At the r2SCAN level, AlMo3O6 in R32 shows a magnetization M of 0.00 μB per atom.

According to r2SCAN+U, montroseite HO2V has a max. atomic moment of 1.53 μB, a magnetisation μ0M of 0.66 T and a FM stabilisation energy against the most favourable competing order of 3.7 meV per magnetic atom.